Computed values

According to PBEsol, O on the F site (OF) (site 1 of 2) in francium potassium cadmium fluoride Fr2KCdF6 in I4/m, No. 87 (1 out of 18) has a substitution energy of 3.64 eV.